Computed values

HSE06 predicts that a fluorine dopant on an oxygen site paired with an yttrium dopant on a hafnium site in ordered Hf0.5Zr0.5O2 (#7) (polar orthorhombic phase, Hf and Zr in alternate (001) planes, charge +1, spin 1/2, on the O site with 2 Hf and 1 Zr at a mean 2.11 Å, about C1 symmetry, nucleus: O with 2 Zr at 2.05 to 2.35 Å, 1 Hf at 2.14 Å and 1 O at 2.35 Å, 2.35 Å from the atom with the most spin) (remark: a lower, rearranged state exists) has a smallest-magnitude principal value of the ¹⁷O hyperfine tensor of 10.6 MHz, a ¹⁷O HFC principal value Aii (second largest in magnitude) of 11.7 MHz, a ¹⁷O HFC principal value Aii (greatest in magnitude) of -142 MHz and a core correction A1c to the ¹⁷O Fermi-contact hyperfine coupling of 44.0 MHz.
HSE06 gives a nitrogen dopant on an oxygen site paired with an yttrium dopant on a hafnium site in m-HfO2 (charge +3, spin 1/2, on the O site with 3 Hf at a mean 2.08 Å, about C1 symmetry, nucleus: O with 4 Hf at 2.12 to 2.26 Å, 2.53 Å from the atom with the most spin) a smallest-magnitude principal value of the ¹⁷O hyperfine tensor of -6.29 MHz, a ¹⁷O HFC principal value Aii (second largest in magnitude) of -6.35 MHz, a ¹⁷O HFC principal value Aii (greatest in magnitude) of -16.0 MHz and a core correction A1c to the ¹⁷O Fermi-contact hyperfine coupling of 2.27 MHz.
HSE06 gives a carbon dopant on an aluminum site paired with a silicon dopant on an aluminum site in alpha-Al2O3 (charge -1, spin 1/2, about C1 symmetry, nucleus: O with 1 C at 1.41 Å and 2 Al at 1.83 to 2.10 Å, 1.41 Å from the atom with the most spin) a smallest-magnitude principal value of the ¹⁷O hyperfine tensor of -2.82 MHz, a ¹⁷O HFC principal value Aii (second largest in magnitude) of -5.46 MHz, a ¹⁷O HFC principal value Aii (greatest in magnitude) of -47.6 MHz and a core correction A1c to the ¹⁷O Fermi-contact hyperfine coupling of 9.24 MHz.
HSE06 gives a strontium dopant on a gallium site in beta-Ga2O3 (#12) (charge +2, spin 3/2, on the Ga site with 6 O at a mean 2.00 Å, about Cs symmetry, nucleus: O with 3 Ga at 1.92 to 2.07 Å, 5.18 Å from the atom with the most spin) (remark: a lower, rearranged state exists; a state with opposed spins is lower; the ground state is unsure) a smallest-magnitude principal value of the ¹⁷O hyperfine tensor of -4.45 MHz, a ¹⁷O HFC principal value Aii (second largest in magnitude) of -4.53 MHz, a ¹⁷O HFC principal value Aii (greatest in magnitude) of -74.7 MHz and a core correction A1c to the ¹⁷O Fermi-contact hyperfine coupling of 20.2 MHz.